Calculated properties

Q: What does LDA give for Au at the Ir position (Au_Ir) in D019 MoIr₃ (1 in 18) (remark: doubtful: it includes the strain energy of another functional's geometry)?
A: The substitution energy is 1.68 eV.